Simulation summary

According to HLE16, Au2BrK3 in P4/mmm has a hole conductivity effective mass (directional harmonic mean) of 0.386 mₑ.

According to r²SCAN, Ba2SrCaSe4 in Cmmm has a hole conductivity effective mass (directional harmonic mean) of 0.485 mₑ, a highest Gamma-point phonon wavenumber of the calculated cell of 172.6 cm-1 and an excess enthalpy over a mechanical mixture of Cmmm Ba3CaSe4 and Cmmm Sr3CaSe4 of 34.84 meV/atom.

According to PBEsol+D3(BJ)+SOC, Be2STe in I-42d has a hole conductivity effective mass (directional harmonic mean) of 0.477 mₑ.

According to r²SCAN, AgBa2O4Sc in P4/mmm has a hole conductivity effective mass (directional harmonic mean) of 0.915 mₑ.

According to HSE06, CaCu2SSe3Sn in Cm (remark: doubtful) has a hole conductivity effective mass (directional harmonic mean) of 0.619 mₑ.

According to r²SCAN, HfMg4O8Sn in F-43m (remark: doubtful) has a hole conductivity effective mass (directional harmonic mean) of 1.112 mₑ.

At the r²SCAN level, Br2FTl3 in Immm shows a hole conductivity effective mass (directional harmonic mean) of 0.533 mₑ.

According to LDA, MgPb3S2Se2 in R3m (remark: doubtful: the gap is so narrow that the bands may be inverted) has a hole conductivity effective mass (directional harmonic mean) of 0.142 mₑ.

According to PBEsol, Bi2Cs2SrZn in P-4m2 (remark: doubtful: the gap is so narrow that the bands may be inverted) has a hole conductivity effective mass (directional harmonic mean) of 0.559 mₑ.

According to OFR2, ZnCN2 in R-3m (remark: doubtful) has a hole conductivity effective mass (directional harmonic mean) of 0.879 mₑ.

At the GAM level, Cu2GaAlSeS3 in P1 shows a hole conductivity effective mass (directional harmonic mean) of 0.703 mₑ.

According to r2SCAN+D3(BJ)-ATM, CsRbHfCl6 in F-43m (remark: doubtful) has a hole conductivity effective mass (directional harmonic mean) of 1.748 mₑ.

According to mTASK, Au2Rb2S4Th in C2/m (remark: doubtful) has a hole conductivity effective mass (directional harmonic mean) of 0.596 mₑ.

At the PBEsol level, LiAgTaNbO6 in R3 (remark: doubtful) shows a hole conductivity effective mass (directional harmonic mean) of 1.931 mₑ.

At the rVV10 level, MoSeTe in Pm shows a hole conductivity effective mass (directional harmonic mean) of 1.314 mₑ, a Voigt–Reuss–Hill shear modulus of 24.36 GPa, an E_Hill of 61.11 GPa and an isotropic Poisson ratio (VRH) of 0.254.

According to vdW-DF-cx, AsNaSe2 in R-3m (remark: doubtful) has a hole conductivity effective mass (directional harmonic mean) of 0.642 mₑ.